Cd2AlNbS6 [R3], neutral O interstitial, 30-atom cell by PBE0 → theoretical largest gap near EF 2.561 eV, theoretical occupied-unoccupied gap 2.561 eV